Calculated properties

r2SCAN+rVV10 gives a sheet of MnSeTe a density of states within about 0.2 eV of the Fermi level of 0.337 states/eV per atom, a spin polarisation near the Fermi level of 75.44 % and a largest spin moment on one atom of 3.473 μB.